Simulation summary

At the MGGAC level, ScTlGeCl6 (space group No. 149) shows a reciprocal of the direction-averaged inverse hole effective mass of 2.112 m_e. At the OFR2 level, Mg3Zn2S4Te (space group No. 1) shows a reciprocal of the direction-averaged inverse hole effective mass of 0.622 m_e. At the r2SCAN+D3(BJ) level, MgY2SnO6 (space group No. 148) shows a reciprocal of the direction-averaged inverse hole effective mass of 1.798 m_e. According to r²SCAN, strontium tellurate (space group No. 166) has a reciprocal of the direction-averaged inverse hole effective mass of 4.057 m_e. At the r2SCAN+D3(BJ) level, Ba3Sn2O7 (space group No. 65) shows a reciprocal of the direction-averaged inverse hole effective mass of 1.294 m_e. At the vdW-DF level, pseudocubic Si3P4 (space group No. 215) (remark: doubtful) shows a reciprocal of the direction-averaged inverse hole effective mass of 0.368 m_e. At the r²SCAN level, Mg2HgZnTe4 (space group P-4m2) shows a reciprocal of the direction-averaged inverse hole effective mass of 0.304 m_e. At the r2SCAN+D3(BJ) level, Mo3SSe4Te (space group Cm) shows a reciprocal of the direction-averaged inverse hole effective mass of 0.969 m_e.